First-principles data

Ca2NbVO6 (P-1) was studied in HSE06 hybrid DFT, where its calculated electronic band gap equals 2.0 eV.
orthorhombic Ru<sub>6</sub>V<sub>5</sub>Zn (#65) was studied in r2SCAN meta-GGA, where its magnetisation μ<sub>0M</sub> equals 0.16 T and its spin polarization at the Fermi level equals 59 %.
Within r2SCAN meta-GGA, tetragonal H<sub>5</sub>NdSr (#109) is found to have an electron density-of-states effective mass of 0.78 m_e, a conduction band effective density of states N<sub>c</sub> at 300 K of 1.7e+19 per cm³, an energy offset of the second conduction band from the first of 2.12 eV, a valence-band hole effective mass of 0.31 m_e, a valence-band density-of-states effective mass of 0.30 m_e and an effective valence band density of states (300 K) of 4.1e+18 per cm³.
Within r2SCAN+rVV10, monoclinic BaBr<sub>8</sub>PuTl<sub>2</sub> (#10) is found to have a VB1–VB2 splitting in the spin channel of the VBM of 0.00 eV.
monoclinic In<sub>9</sub>Ni<sub>13</sub> (#12) was studied in r2SCAN meta-GGA, where its rigidity modulus equals 53.2 GPa, its E equals 142 GPa, its Poisson coefficient equals 0.33, its mass density equals 9.35 g/cm3, its bulk modulus equals 141 GPa and its elastic anisotropy (universal index) equals 0.47.
monoclinic AsLa<sub>6</sub>P<sub>3</sub>S<sub>2</sub> (#12) was studied in r2SCAN+rVV10, where its elastic stiffness C11 equals 177 GPa, its elastic stiffness C12 equals 29.4 GPa, its elastic stiffness C13 equals 34.1 GPa, its elastic stiffness C22 equals 140 GPa, its elastic stiffness C23 equals 71.4 GPa and its elastic stiffness C33 equals 133 GPa.
Within r2SCAN meta-GGA, orthorhombic As<sub>2</sub>MnV (#58) is found to have a vanadium 3d occupation number per atom of 3.9, a band center ε_3d − E<sub>F</sub> of occupied V states of -1.91 eV, a manganese 3d occupation number per atom of 5.5, a band center ε_3d − E<sub>F</sub> of occupied Mn states of -3.37 eV, an arsenic 4s occupation number per atom of 1.7 and a band center ε_4s − E<sub>F</sub> of occupied As states of -11.46 eV.
CsAg3S2 (C2/m) was studied in r2SCAN meta-GGA, where its m<sub>e</sub>* along b equals 0.28 m_e, its electron mass 3° off the [10−1] direction equals 0.29 m_e and its electron mass 20° off the ab-plane normal equals 0.32 m_e.
Within r2SCAN+rVV10, rhombohedral Cr<sub>8</sub>MnTe<sub>16</sub>Zn<sub>3</sub> (#160) is found to have a magnetisation μ<sub>0M</sub> of 0.46 T and a spin polarization at the Fermi level of 92 %.
Within r2SCAN meta-GGA, CaPdSn2 (Cmcm) is found to have a Re ε<sub>r</sub> at 633 nm wavelength of 1.3 and an imaginary dielectric function ε<sub>2</sub>(633 nm) of 17.
monoclinic AcKO<sub>3</sub>Pb (#11) was studied in r2SCAN+rVV10, where its Pb–O nearest-neighbor distance equals 2.25 Å, its Ac–O nearest-neighbor distance equals 2.48 Å and its K–O nearest-neighbor distance equals 2.79 Å.
Within r2SCAN meta-GGA, hP16-WB3 (P63/mmc) is found to have a free-carrier plasma energy without interband screening of 2.94 eV, a lowest unscreened intraband plasma energy over electric-field directions of 2.57 eV, a solar absorptance α<sub>s</sub> (opaque) of 52 %, a visible light transmittance of a 10 nm film of 28 %, a hyperbolic window width of 0.04 eV and a mean imaginary part of the interband dielectric function from 800 to 2500 nm of 15.
monoclinic O<sub>6</sub>PuRb<sub>3</sub>Y<sub>2</sub> (#12) was studied in r2SCAN+U, where its net spin moment equals 0.0 μ_B/atom.
Within r2SCAN meta-GGA, tetragonal Ag<sub>2</sub>Zr (#139) is found to have a free-carrier plasma energy without interband screening of 2.96 eV, a lowest unscreened intraband plasma energy over electric-field directions of 2.36 eV, a lowest volume plasmon energy E<sub>p</sub> of 11.04 eV, a negative of the ratio of the real to the imaginary part of the permittivity at 633 nm of 0.09, a solar absorptance α<sub>s</sub> (opaque) of 45 % and a visible light transmittance of a 10 nm film of 26 %.
orthorhombic B<sub>3</sub>ClO<sub>9</sub>Sr<sub>5</sub> (#20) was studied in r2SCAN meta-GGA, where its elastic stiffness C44 equals 28.0 GPa, its elastic stiffness C55 equals 18.7 GPa and its elastic stiffness C66 equals 31.1 GPa.
Within r2SCAN meta-GGA, rhombohedral H<sub>3</sub>O<sub>3</sub>Y (#148) is found to have a calculated lowest direct bandgap of 5.63 eV.
Within r2SCAN meta-GGA, hexagonal CuPtY (#187) is found to have a Re ε<sub>r</sub> at 633 nm wavelength of 3.3 and an imaginary dielectric function ε<sub>2</sub>(633 nm) of 19.
orthorhombic Co<sub>2</sub>Ga<sub>5</sub>Y (#71) was studied in r2SCAN meta-GGA, where its elastic stiffness C11 equals 167 GPa, its elastic stiffness C12 equals 84.5 GPa, its elastic stiffness C13 equals 51.4 GPa, its elastic stiffness C22 equals 171 GPa, its elastic stiffness C23 equals 97.4 GPa and its elastic stiffness C33 equals 160 GPa.
triclinic Ag<sub>6</sub>SnZn (#2) was studied in r2SCAN meta-GGA, where its free-carrier plasma energy without interband screening equals 6.04 eV, its lowest unscreened intraband plasma energy over electric-field directions equals 5.77 eV, its lowest volume plasmon energy E<sub>p</sub> equals 7.39 eV, its negative of the ratio of the real to the imaginary part of the permittivity at 633 nm equals 1.3, its solar absorptance α<sub>s</sub> (opaque) equals 23 % and its visible light transmittance of a 10 nm film equals 29 %.
Within r2SCAN meta-GGA, orthorhombic MgO<sub>2</sub>Zn (#26) is found to have an elastic stiffness C44 of 46.7 GPa, an elastic stiffness C55 of 46.5 GPa and an elastic stiffness C66 of 45.1 GPa.
monoclinic AsCs<sub>3</sub>Nb<sub>2</sub>Se<sub>11</sub> (#9) was studied in HSE06 hybrid DFT, where its calculated electronic band gap equals 1.9 eV.
Within r2SCAN meta-GGA, tetragonal GaLaMg<sub>2</sub>Si (#107) is found to have a La 5d partial density of states at the Fermi level per eV per La atom of 0.84, a La 4f partial density of states at the Fermi level per eV per La atom of 0.098, a Ga 4s partial density of states at the Fermi level per eV per Ga atom of 0.075, a Ga 4p partial density of states at the Fermi level per eV per Ga atom of 0.39 and a Si 3p partial density of states at the Fermi level per eV per Si atom of 0.23.
Within r2SCAN meta-GGA, tetragonal S<sub>4</sub>SiZn<sub>2</sub> (#121) is found to have an elastic stiffness C11 of 76.5 GPa, an elastic stiffness C12 of 27.3 GPa, an elastic stiffness C13 of 44.4 GPa, an elastic stiffness C33 of 76.1 GPa, an elastic stiffness C44 of 44.8 GPa and an elastic stiffness C66 of 32.7 GPa.
Within r2SCAN meta-GGA, rhombohedral O<sub>9</sub>Ra<sub>3</sub>Yb<sub>4</sub> (#155) is found to have a hole effective mass in the ab plane of 6.6 m_e and a m*<sub>h</sub>,∥c of 1.9 m_e.